When a Zn atom (bonded to 4 O; 3.62 Å from the defect) at an O vacancy holding one H (charge +1; as H on metal; the missing O was bonded to 2 In and 1 Zn; nearest metals In at 2.0 Å, In at 2.1 Å, Zn at 2.2 Å, Zn at 3.1 Å and Ga at 3.2 Å) in InGaZnO4 (amorphous, low density, 5.24 g/cm³) is calculated with r2SCAN meta-GGA (remark: such values missed their lab check; a learned potential made the glass), the nuclear quadrupole coupling constant C_Q of ⁶⁷Zn is 24.4 MHz and the ηQ is 0.52.